{"compound": "amorphous In-Ga oxide (In:Ga = 1:1)", "system": "O atom (bonded to 2 In and 2 Ga; 2.85 Å from the defect) at an O vacancy (charge +2; the missing O was bonded to 2 In and 1 Ga; nearest metals In at 2.2 Å, In at 2.4 Å, Ga at 2.8 Å, Ga at 3.1 Å and Ga at 3.4 Å)", "method": "LAK on r2SCAN geometries", "remark": "such values missed their lab check; a learned potential made the glass; includes a lasting rearrangement of the glass", "C_Q (e²qQ/h) of ¹⁷O [MHz]": 3.42}
{"compound": "non-crystalline InGaZnO₄", "system": "O atom (bonded to 2 In, 1 Ga and 1 Zn; 3.32 Å from the defect) at interstitial H (charge -1; as a hydroxyl; nearest metals Zn at 2.6 Å, Zn at 2.7 Å, In at 2.7 Å, In at 2.9 Å and Zn at 3.4 Å)", "method": "HSE06 on r2SCAN geometries", "remark": "such values missed their lab check; a learned potential made the glass; it may ionize in a larger cell; metals trap two of the electrons, and in HSE06 such forms are almost never as stable as charge +1", "C_Q (e²qQ/h) of ¹⁷O [MHz]": 1.53}
{"compound": "amorphous phase of In-Ga-Zn-O with 2:1:1 cation stoichiometry", "system": "O atom (bonded to 1 In, 1 Ga and 1 Zn; to 2 In, 1 Ga and 1 Zn without the defect; 3.12 Å from the defect) at interstitial H (charge -1; as a hydroxyl; nearest metals Ga at 2.4 Å, Ga at 2.7 Å, In at 2.7 Å, Ga at 2.8 Å and Ga at 3.1 Å)", "method": "LAK on r2SCAN geometries", "remark": "such values missed their lab check; a learned potential made the glass; the structure isn't a minimum in HSE06; it may ionize in a larger cell; metals trap two of the electrons, and in HSE06 such forms are almost never as stable as charge +1; the sign means little, as η is near 1", "C_Q (e²qQ/h) of ¹⁷O [MHz]": 3.76}
{"compound": "amorphous phase of In-Ga-Zn-O with 4:2:3 cation stoichiometry", "system": "O atom (bonded to 1 In and 2 Ga; 3.26 Å from the defect) at an O vacancy (charge +2; the missing O was bonded to 1 Ga and 2 Zn; nearest metals Zn at 2.0 Å, Ga at 2.1 Å, Zn at 2.3 Å, In at 3.5 Å and Ga at 3.6 Å)", "method": "HSE06 on r2SCAN geometries", "remark": "such values missed their lab check; a learned potential made the glass", "C_Q (e²qQ/h) of ¹⁷O [MHz]": 4.42}
{"compound": "amorphous In-Ga mixed oxide with a molar In-to-Ga ratio of 3:1", "system": "O atom (neighbours Ga at 1.86 Å (which has 3 O), In at 2.13 Å (5 O), In at 2.21 Å (5 O); 1.88 Å from the defect) at an O vacancy holding one H (charge -1; as H on metal; the missing O was bonded to 3 In and 1 Ga; nearest metals Ga at 1.3 Å, In at 1.7 Å, In at 2.6 Å, In at 2.6 Å and In at 3.7 Å)", "method": "r2SCAN", "remark": "such values missed their lab check; a learned potential made the glass; metals trap two of the electrons, and in HSE06 such forms are almost never as stable as charge +1; the sign means little, as η is near 1", "C_Q (e²qQ/h) of ¹⁷O [MHz]": 4.01, "quadrupolar asymmetry parameter ηQ": 0.94}
{"compound": "amorphous phase of In-Ga-Zn-O with 1:2:1 cation stoichiometry", "system": "O atom (bonded to 3 In and 1 Ga; 2.61 Å from the defect) at an O vacancy (charge 0; the missing O was bonded to 3 In; nearest metals In at 1.8 Å, In at 2.0 Å, In at 2.6 Å, Ga at 3.4 Å and Ga at 4.0 Å)", "method": "LAK on r2SCAN geometries", "remark": "such values missed their lab check; a learned potential made the glass; includes a lasting rearrangement of the glass", "C_Q (e²qQ/h) of ¹⁷O [MHz]": -2.94}
{"compound": "amorphous Ga-Zn oxide (Ga:Zn = 5:1)", "system": "O atom (bonded to 3 Ga and 1 Zn at 1.85 to 2.10 Å), defect-free, quenched sample 2", "method": "HSE06 on r2SCAN geometries", "remark": "such values missed their lab check; a learned potential made the glass", "C_Q (e²qQ/h) of ¹⁷O [MHz]": 3.74}
{"compound": "non-crystalline Ga₂O₃", "system": "O atom (bonded to 3 Ga at 1.83 to 1.99 Å) (the 3rd highest in coupling of 3 such), pristine, quenched model 2", "method": "r2SCAN with semicore states", "remark": "such values missed their lab check; a learned potential made the glass", "C_Q (e²qQ/h) of ¹⁷O [MHz]": -4.66}
{"compound": "amorphous phase of In-Ga-Zn-O with 3:1:2 cation stoichiometry", "system": "O atom (neighbours Zn at 1.97 Å (which has 3 O), Zn at 2.00 Å (4 O), Zn at 2.09 Å (4 O), In at 2.10 Å (5 O); 2.43 Å from the defect) at an O vacancy (charge 0; the missing O was bonded to 2 In and 2 Zn; nearest metals Zn at 1.7 Å, In at 2.0 Å, Zn at 2.3 Å, In at 2.5 Å and In at 3.2 Å)", "method": "LAK on r2SCAN geometries", "remark": "such values missed their lab check; a learned potential made the glass; it may ionize in a larger cell; the sign means little, as η is near 1", "C_Q (e²qQ/h) of ¹⁷O [MHz]": 2.26, "quadrupolar asymmetry parameter ηQ": 0.98}
{"compound": "amorphous phase of In-Ga-Zn-O with 3:1:1 cation stoichiometry", "system": "O atom (bonded to 3 In and 1 Zn at 1.99 to 2.27 Å), pristine, quenched model 4", "method": "r2SCAN with semicore states", "remark": "such values missed their lab check; a learned potential made the glass", "C_Q (e²qQ/h) of ¹⁷O [MHz]": -3.17}
{"compound": "amorphous In-Ga-Zn oxide (In:Ga:Zn = 4:1:1)", "system": "O atom (bonded to 2 In and 1 Zn at 1.91 to 2.10 Å), defect-free, quenched sample 2", "method": "LAK on r2SCAN geometries", "remark": "such values missed their lab check; a learned potential made the glass; the sign means little, as η is near 1", "C_Q (e²qQ/h) of ¹⁷O [MHz]": 3.54}